Computed values

Formula  Space group  Case  Method  Remark  Result  experimental value
ordered K0.5Rb0.5CdF3  Fm-3m  at the lattice parameters of KRbMn2F6  DFT (PBE)  -  average nearest-neighbor distance 2.308 angstrom; average nearest-neighbor distance at the 6-coordinate Cd site 2.131 angstrom  -
ordered MgS0.5Se0.25Te0.25  P3m1  under biaxial strain of -4.5% in the (0001) plane  DFT (PBE)  -  strain perpendicular to the (0001) plane 3.387 %  -
In6TeSSe4  Cm  under biaxial strain of -2.4% in the (001) plane  PBEsol+D3(BJ)  -  computed Eg 0.9 eV  -
In  Im-3m  -  DFT (PBEsol)  -  density of electronic states g(E) within roughly 0.2 eV on either side of the Fermi level 0.471 states/eV per atom; average Fermi velocity 14.88 10⁵ m/s; C11 41.72 GPa; C12 44.97 GPa; C44 10.71 GPa  -
PbMg5Se6  P3m1  -  DFT (PBE)  doubtful  reciprocal of the direction-averaged inverse hole effective mass 2.475 m_e  -
MnZnS2  Cm  +1% biaxial strain in the (001) plane, other dimensions held  DFT (PBE)  -  computed Eg 1.3 eV  -
seifertite (SiO2)  Pbcn  -  r2SCAN meta-GGA  -  elastic Debye temperature θD 1236 K  SiO2 (amorphous): Debye temperature 495 K (from elastic constants, low-temperature limit)
LaNi3Pb2  P6/mmm  -  PET-OMat-S (machine-learned potential)  -  bulk modulus K 86 GPa  -
MgO  Fm-3m  -1.5% biaxial strain in the (111) plane  DFT (PBEsol)  -  a 4.175 angstrom; ρ 3.679 g/cm^3; average nearest-neighbor distance 2.088 angstrom; minimum first-shell coordination distance d_min of Mg 2.088 angstrom; longest center-to-vertex distance in the Mg coordination polyhedron 2.088 angstrom; strain perpendicular to the (111) plane 0.537 %  unstrained MgO (Fm-3m): density 3.58 g/cm³ (Irtran 5); unstrained MgO (fcc, Fm-3m): a = 4.2 Å
Se  Pbam  -  PBE+D3(BJ)  doubtful  average Fermi velocity 11.53 10⁵ m/s  -
Hf3CoNiSi3  Amm2  -  DFT (PBE)  -  density of electronic states g(E) within roughly 0.4 eV on either side of the Fermi level 0.604 states/eV per atom  -
TaNb2N3  R32  -  PET-OMat-S (machine-learned potential)  -  mean atomic volume 11 Å³ per atom  -
In2Ga2N3Sb  P1  -  DFT (PBE)  -  ΔEf 0.1 eV/atom  -
ordered CoGe0.25Si0.75  R3  -  DFT-LDA  -  mean atomic volume 11 Å³ per atom  -
Mg  Im-3m  -  rSCAN  -  density of electronic states g(E) within roughly 0.2 eV on either side of the Fermi level 0.394 states/eV per atom  -
LiAgO  R3m  -  MACE-MPA-0 (machine-learned potential)  without LO-TO splitting  highest optical phonon frequency at Γ 520 cm⁻¹  -
NiCu  P-6m2  -  DFT (PBE)  -  Fermi-level density of states 0.769 states/eV per atom; average Fermi velocity 3.813 10⁵ m/s  -
ZrNbN2  P4/mmm  -  MACE-MPA-0 (machine-learned potential)  -  softest optical mode frequency at q = 0 (negative if unstable) -27.24 cm⁻¹  -
21R-SiC  R3m  under biaxial strain of +3.6% in the (0001) plane  GFN1-xTB (tight binding)  -  conduction-band effective mass 0.59 m_e  unstrained SiC (α, P63mc): electron mass 0.6 m_e (averaged effective mass)
Au2PbP2  Cmcm  under biaxial strain of -1.5% in the (001) plane  DFT (PBEsol)  -  longest center-to-vertex distance in the Pb coordination polyhedron 3.252 angstrom; strain perpendicular to the (001) plane 0.929 %  -
ordered W0.25Mo0.75N  P63mc  under biaxial strain of -2% in the (0001) plane  DFT-LDA  -  density of electronic states g(E) within roughly 0.4 eV on either side of the Fermi level 0.406 states/eV per atom  -
CaAl2Si2  P4mm  -  PET-OMat-S (machine-learned potential)  -  ΔEf -0.1 eV/atom  -
YBiCr2O6  R3  -  DFT (PBE)  doubtful  conduction-band effective mass 1.69 m_e  -
TaW5N6  C2/m  -  DFT-LDA  -  ρ 16.48 g/cm^3; average nearest-neighbor distance 2.165 angstrom; a 14.69 angstrom; unit-cell edge length b 2.834 angstrom; c-axis length 5.731 angstrom; interaxial angle β in the conventional cell 90.00 °  -